Computed values

- GaSb (F-43m, No. 216), recoiling Ga atom, bonded to 4 Sb, 144-atom cell at 0 K, kicked along [1 1 0.17], 28° from pointing at a bonded neighbour, on a line that passes 0.5 Å from the Ga atom 4.3 Å ahead, one trajectory after a recoil of 11.9 eV: PBEsol on r2SCAN geometries (remark: not checked against measurements) energy stored in the relaxed damage 3.87 eV
- polar orthorhombic (Pca21) Hf0.5Zr0.5O2, (101) film at 0% biaxial strain, one quasi-random Hf16Zr16O64 cell, uniform polarization reversal through the tetragonal structure: DFT-PBEsol (remark: the same calculation in r2SCAN+rVV10 missed its lab check; real films switch at far lower fields) intrinsic coercive field from the path's steepest slope (forward) 14.6 MV/cm, intrinsic coercive field from the path's steepest slope (backward) 14.6 MV/cm
- HfZrO4 (Pc), C on O's site next to C on O's site, polar orthorhombic phase, Hf and Zr in alternate (001) planes, charge +4, at a 4-fold site of O, C1 symmetry: DFT (r2SCAN) (remark: the structure may be metastable in r2SCAN) bond length C-C (at the defect) 1.343 Å, net spin moment 0 μB
- alpha-Al2O3 (R-3c), Cr on Al's site, charge -1, spin 2, about C1 symmetry, nucleus: Cr with 6 O at 1.97 to 2.20 Å, part of the defect and with the most spin: r2SCAN on HSE06 geometries net spin on the atom (in its Voronoi cell) 3.611 electrons
- Mg on Ga's site with added H near the interface of amorphous HfO2 on amorphous InGa3Zn2O8, 2.9 Å into the amorphous InGa3Zn2O8 from interface 1: hybrid DFT (HSE06) (remark: one site in one model; its depth differs with its charge; not checked against measurements) binding energy (positive if bound) relative to interstitial H 4.9 Å into the amorphous InGa3Zn2O8 (Fermi level at the VBM of amorphous InGa3Zn2O8) -0.01 eV
- polar orthorhombic (Pca21) Hf0.5Zr0.5O2 with N on 3.12% of the anion sites and compensating vacancies on 1.56% of the O sites, (001) film at 0% biaxial strain, one quasi-random Hf16Zr16O61N2 cell, uniform polarization reversal with the polar and spacer layers swapping roles: DFT-PBEsol (remark: the same calculation in r2SCAN+rVV10 missed its lab check; real films switch at far lower fields) intrinsic coercive field from the path's steepest slope (forward) 13.0 MV/cm, intrinsic coercive field from the path's steepest slope (backward) 8.2 MV/cm
- amorphous In-Ga-O with In:Ga = 1:2, Ga atom (bonded to 4 O at 1.82 to 1.99 Å), defect-free, quenched sample 4: LAK on r2SCAN geometries (remark: such values missed their lab check; a learned potential made the glass) quadrupole coupling C_Q of ⁷¹Ga -28.5 MHz
- amorphous In-Ga-Zn-O (In:Ga:Zn = 2:3:1), In atom (with a share of the trapped electrons; neighbours O at 2.17, 2.18, 2.19 and 2.20 Å; nearest metal Ga at 2.63 Å; 1.56 Å from the defect) at an O vacancy (charge 0; the missing O was bonded to 1 In, 2 Ga and 1 Zn; nearest metals In at 1.6 Å, Ga at 1.7 Å, Ga at 2.3 Å, Zn at 2.8 Å and Ga at 3.4 Å): DFT (r2SCAN) (remark: a learned potential made the glass) gain of s electrons in the atom's sphere (relative to the same atom without the defect) 0.13
- reaction Al(dmap)(CH3)2* → Al(CH3)2* + dmap* on Al/Cu-terminated θ-CuAl2(101), dmap: 1-dimethylamino-2-propoxide: r2SCAN+rVV10//rev-vdW-DF2 (remark: this method puts whole depositions too far uphill) reaction energy (each species adsorbed separately) 0.26 eV
- bare Ta(110), C atom (in CH3Ga; bonded to 3 H and Ga) of reacted GaMe3 (split into CH3Ga (on Ta) and 2 × CH3 (on Ta)), coverage 0.81 per nm²: RPBE ΔSCF on r2SCAN+rVV10 geometries (remark: its lab check passed, but had no case like this; other products may be lower; a charge-transfer final state, so the main line may lie higher) core-level C 1s binding energy (from the Fermi level, calibrated to one measured line) 283.79 eV
- amorphous-phase GeSe2, reaction Ge-Se + HCl → Ge-Cl + H-Se of one molecule with one Ge-Se bond, at one 2.4 Å bond picked for a low product, with the attacked Ge bonded to 4 Se, and the leaving Se to 2 Ge at an angle of 79° to the bond: r2SCAN+rVV10 (remark: barely checked against measurements; a learned potential made the glass; probably about 0.2 eV too low, to judge by coupled cluster on molecules; the highest of 3 saddles) transition-state energy (relative to the free gas and the empty glass) 0.44 eV, activation barrier (from the molecule's lowest state beside the bond) 0.86 eV
- SiO2 on fully strained Si0.75Ge0.25(001) (a_∥ = a_Si), Si dangling bond (backed by two Si and one Ge, a model of the Pb1 centre) near the interface, 1.0 Å into the Si0.75Ge0.25 from interface 1, total charge 0, reaction: Si-H + NH3 → Si-NH2 + H2: r2SCAN+rVV10 (remark: one path at one site in one model; the bonds that change differ from those named; an end point may not be fully relaxed; not checked against measurements) energy of the initial state relative to the neutral passivated site alone and NH3 in the gas -0.44 eV, energy of the transition state relative to the neutral passivated site alone and NH3 in the gas 1.42 eV, energy of the final state relative to the neutral passivated site alone and NH3 in the gas -0.28 eV
- MoC (P-6m2), Zr on Mo's site: DFT (r2SCAN) (remark: not checked against measurements) solution energy (against bulk Zr and bulk Mo) 0.76 eV
- aqueous oxidation of the Ge-Ge bond of GeH3-GeH3 (a cluster model of germanium) by H2O2, 3 further explicit waters, etchant at 1 mol/L, one-step oxidation: ωB97M-V/SMD//B3LYP-D4 (remark: this method missed its lab check; ωB97M-V's barriers for Ge and SiGe are far above those from measured etch rates) continuum solvation part of the Gibbs energy barrier at 25 °C 36.3 kJ/mol, zero-point part of the Gibbs energy barrier at 25 °C -0.1 kJ/mol, thermal enthalpy part of the Gibbs energy barrier at 25 °C 0.9 kJ/mol
- Σ3 (112)[1-10] symmetric tilt CSL boundary in CsCl-type RhAl with Al substituted by Ag, one solute atom per 0.87 nm²: DFT (r2SCAN) (remark: not checked against measurements) Rice-Wang change in the work of separation per solute atom (negative if embrittling) (solute at its most stable site on either fracture surface) -0.30 eV, change in the work of separation per area (solute at its most stable site on either fracture surface) -0.06 J/m², free-surface segregation energy from a substitutional site in bulk RhAl (negative if bound) (solute at its most stable site on either fracture surface) -0.72 eV
- adsorbed CH3N(CH3)CHC(CH2)O on Ni–Si-terminated NiSi(010) (lattice constants ordered b < a < c): rev-vdW-DF2 shortest bond from adsorbate C to surface Si 2.00 Å, shortest bond from adsorbate O to surface Si 1.71 Å, shortest bond from adsorbate C to surface Ni 2.25 Å, shortest bond from adsorbate N to surface Si 2.06 Å, longest C-C bond length within the adsorbate 1.47 Å, C-O bond length within the adsorbate 1.34 Å